[G0W0 with the Bethe-Salpeter equation (from r2SCAN)] GaBF4 (space group Pbcn) (remark: estimated for the indirect exciton, with the direct one at 7.37 eV): computed G0W0+BSE optical gap = 7.23 eV
[G0W0 with the Bethe-Salpeter equation (from r2SCAN)] cubic perovskite LiSrH3 (remark: estimated for the indirect exciton, with the direct one at 4.93 eV): computed G0W0+BSE optical gap = 3.73 eV